Calculated properties

compound & system & method & remark & initial-state chemical shift of the aluminum 2p binding energy for one atom 2.2 Å from the centre of the defect, referenced to the perfect lattice [eV] & initial-state chemical shift of the aluminum 2p binding energy for one atom 2.3 Å from the centre of the defect, referenced to the perfect lattice [eV] & initial-state chemical shift of the aluminum 2p binding energy for one atom 2.5 Å from the centre of the defect, referenced to the perfect lattice [eV] & initial-state chemical shift of the aluminum 2p binding energy for one atom 2.9 Å from the centre of the defect, referenced to the perfect lattice [eV] & initial-state chemical shift of the aluminum 2p binding energy for one atom 3.0 Å from the centre of the defect, referenced to the perfect lattice [eV] & initial-state chemical shift of the aluminum 2p binding energy for one atom 3.1 Å from the centre of the defect, referenced to the perfect lattice [eV] \\
\hline
corundum (aluminium oxide) & P on the Al site (PAl), in the q = -4 charge state & r²SCAN & such values missed their lab check, which had only other elements & -2.06 & -1.49 & -1.34 & -1.75 & -1.52 & -1.48 \\